transition state of the gas-phase protolysis Nb((CH3)3CN)(N(CH3)2)3 + CH3OH → Nb((CH3)3CN)(N(CH3)2)2(CH3O) + HN(CH3)2, S = 0 pathway | ωB97X-D3(BJ) | Nb-N distance (breaking bond) 2.18 Å | Nb-N Mayer bond order (breaking bond) 0.64 | H-O distance (breaking bond) 1.14 Å | H-O Mayer bond order (breaking bond) 0.59 | Nb-O distance (forming bond) 2.40 Å | Nb-O Mayer bond order (forming bond) 0.34
transition state of the gas-phase ligand exchange Nb(N(CH3)2)5 + BH3 → NbH(N(CH3)2)4 + BH2N(CH3)2, step 2 of 2 on the singlet surface | ωB97X-D3(BJ) | Nb-N distance (bond that the reaction breaks) 3.43 Å | Nb-N Mayer bond order (bond that the reaction breaks) 0.04 | B-H distance (bond that the reaction breaks) 1.74 Å | B-H Mayer bond order (bond that the reaction breaks) 0.22 | Nb-H distance (bond that the reaction forms) 1.78 Å | Nb-H Mayer bond order (bond that the reaction forms) 0.75